Within r²SCAN-D4/SMD//B3LYP-D4, Si–N bond cleavage by H<sub>3</sub>PO<sub>4</sub> together with H<sub>3</sub>O⁺ in the silicon nitride cluster model Si(NHSiH<sub>3</sub>)<sub>2</sub>(NH<sub>2</sub>)-NHSiH<sub>3</sub> in aqueous solution (3 further explicit waters, etchant at 1 mol/L, its parts already together, associative path) (remark: this method missed its lab check; ωB97M-V's Si-N barriers are far below those from measured etch rates) is found to have a Gibbs energy barrier at 25 °C (largest rise from the reactants or any minimum reached first) of 40.4 kJ/mol and a log10 of the Eyring rate per bond in s⁻¹ (25 °C, 1 mol/L of preassociated etchant) of 5.7.
Within LC-ωPBE-D3(BJ)/SMD//B3LYP-D4, the aqueous Si-O bond cleavage of Si(OH)<sub>2</sub>F-OH by HF plus H<sub>3</sub>PO<sub>4</sub> (3 further explicit waters, etchant at 1 mol/L, its parts already together, associative path) (remark: this method missed its lab check) is found to have a Gibbs energy barrier at 25 °C (largest rise from the reactants or any minimum reached first) of 46.1 kJ/mol and a log10 of the Eyring rate per bond in s⁻¹ (25 °C, 1 mol/L of preassociated etchant) of 4.7.
Within ωB97M-V/C-PCM//B3LYP-D4, the aqueous oxidation of the Ge-Si bond of GeH(SiH3)(OH)-SiH3 (a cluster model of SiGe) by peracetic acid with HF (3 further explicit waters, etchant at 1 mol/L, its parts already together, multistep oxidation) (remark: this method missed its lab check; ωB97M-V's barriers for Ge and SiGe are far above those from measured etch rates) is found to have a Gibbs energy barrier at 25 °C (largest rise from the reactants or any minimum reached first) of 83.5 kJ/mol and a log10 of the Eyring rate per bond in s⁻¹ (25 °C, 1 mol/L of preassociated etchant) of -1.8.
H<sub>3</sub>PO<sub>4</sub>-promoted Si–N hydrolysis of the silicon nitride model cluster Si(NHSiH<sub>3</sub>)<sub>2</sub>(NH<sub>2</sub>)-NH<sub>2</sub> in water (3 further explicit waters, etchant at 1 mol/L, associative path) was studied in ωB97M-V/SMD//B3LYP-D4 (remark: this method missed its lab check; another of the molecules may react from a side branch more easily; ωB97M-V's Si-N barriers are far below those from measured etch rates), where its Gibbs energy barrier at 25 °C (largest rise from the reactants or any minimum reached first) equals 50.9 kJ/mol and its log10 of the Eyring rate per bond in s⁻¹ (25 °C, 1 mol/L of etchant) equals 3.9.